When the band of the Mo-C stretch of C bonded to Mo and O (mixed with the torsion of NH2 bonded to Si; the lower in wavenumber of 2 such; one mode per cell) at the reacting site after the step Mo(CO)6 → Mo(CO)5* + CO on β-Si3N4(0001) with NH2 and NH coverages of 6.0 and 6.0 nm⁻² (1.5 nm² cell) is calculated with PBEsol (remark: not checked against measurements; the product may have lower forms; less sure, as it couples to atoms that were held), the infrared intensity I_⊥ (per cell, field perpendicular to the surface plane) is 1.1 km/mol. When the band of the antisymmetric deformation of GeH3 bonded to Sn (mixed with the antisymmetric deformation of GeH3 bonded to Si; 2 modes per cell) at the reacting site after the step Ge2H6(g) → GeH3* + GeH3* (at the two atoms of one dimer (bare Si and bare Sn)) on otherwise H-covered Si(001)-2×1 (2.4 nm² cell) is calculated with r2SCAN+rVV10 (remark: not checked against measurements; the product may have lower forms), the infrared intensity I_⊥ (per cell, field perpendicular to the surface plane) is 5.6 km/mol. When the band of the O-H stretch of OH bonded to Si (one mode per cell) at the reacting site after the step O-H* + SiH2I2 → O-SiH2I* + HI on hydroxylated α-cristobalite SiO2(101) (single silanols, 4.9 OH/nm²) (1.6 nm² cell) is calculated with r2SCAN+rVV10 (remark: not checked against measurements; the product may have lower forms), the infrared intensity I_⊥ (per cell, field perpendicular to the surface plane) is 37 km/mol. When the band of the bend of OH bonded to two Al (mixed with the symmetric N-C stretch of CH3 bonded to N; rock of CH3 bonded to N; the higher in wavenumber of 2 such; one mode per cell) at the reacting site before the step O-H* + O-SiMe2(NMe2)* → (O)2SiMe2* + HNMe2 (earlier: SiMe2(NMe2)2 binds at O-H and loses NMe2 as HNMe2) on hydroxylated α-Al2O3(0001) slab bearing 15.3 bridging OH per square nanometer of surface (1.4 nm² cell) is calculated with r2SCAN+rVV10 (remark: not checked against measurements), the infrared intensity I_⊥ (per cell, field perpendicular to the surface plane) is 5.8 km/mol. When the band of the bend of OH bonded to two Hf (mixed with the antisymmetric Hf-O stretch of OH bonded to two Hf; the 5th highest in wavenumber of 5 such; one mode per cell) at the reacting site before the step O-HfCl3* + H2O → O-HfCl2(OH)* + HCl (earlier: HfCl4 binds at O-H and loses Cl as HCl) on amorphous HfO2 with 6.7 OH/nm² (1.2 nm² cell) is calculated with rev-vdW-DF2 (remark: not checked against measurements; one small patch, and a learned potential made the glass), the infrared intensity I_⊥ (per cell, field perpendicular to the surface plane) is 0.2 km/mol.